Simulation summary

With PBE+D3(BJ), we obtain for As₂I₂SbTa (P3m1) (under 4 GPa pressure) an average DOS within approximately ±0.2 eV of the Fermi level of 0.728 states/eV per atom. With RPBE, we obtain for Ti2PtAu (P4/mmm) (on the lattice of Ti2PtCu) an average DOS within approximately ±0.2 eV of the Fermi level of 1.395 states/eV per atom. With WC, we obtain for Bi₂CaMg₂ (P3̄m1) a calculated minimum direct band gap of 0.437 eV. With r²SCAN, we obtain for AlN₂Sc (R3m) a cell volume per atom of 12.5 Å³/atom. Calculations on Be₃In (P6̄m2) with PBEsol yield an average DOS within approximately ±0.2 eV of the Fermi level of 0.310 states/eV per atom and an average band velocity magnitude at E_F of 8.073 10⁵ m/s. Calculations on B₂MnW₂ (P4/mbm) with LDA yield a net spin moment of 0.34 Bohr magnetons per atom. With PBE, we obtain for Ba2SrHf3O9 (Cmmm) (at 20 GPa) a calculated minimum direct band gap of 4.068 eV. Calculations on In₂SeTe (R3m) with PBE+D3(BJ) (remark: without LO-TO splitting) yield an ω_max(Γ) of 209 cm^-1. Calculations on Al₄N₃P (P4̄3m) with PBE (remark: without LO-TO splitting) yield an ω_max(Γ) of 561 cm^-1. Calculations on CuMgO₄Zn₂ (Cm) with PBEsol yield an average Cu-site bond length (4 nearest neighbors) of 1.970 Å. Calculations on ReTe₄Ti (P6̄m2) (under 2 GPa pressure) with LDA (remark: doubtful) yield a maximum atom-resolved spin moment of 0.000 μ_B. When unstrained ZrO2 (monoclinic, P21/c) is measured, the highest zone-centre phonon is 757 cm⁻¹ (highest Raman-active mode, Raman spectroscopy). With PBEsol, we obtain for ZrO₂ (zirconium dioxide) (Fm3̄m) (constrained to the CeO₂ lattice) (remark: without LO-TO splitting) an ω_max(Γ) of 417 cm^-1.